{"compound": "Si_3≡Si• plus SH near the Si(001) interface with HfSiO4", "system": "0.6 Å into the silicon from its lower (001) interface with HfSiO4 (interface 2)", "method": "r2SCAN", "remark": "one site in one model; its depth differs with its charge; this method missed its lab check", "S-H bond length (charge state 0) [Å]": 1.345, "harmonic S-H stretch wavenumber (charge state 0) [cm-1]": 2657, "anharmonic S-H stretch wavenumber (charge state 0) [cm-1]": 2559, "harmonic S-D stretch wavenumber (charge state 0) [cm-1]": 1908, "anharmonic S-D stretch wavenumber (charge state 0) [cm-1]": 1857}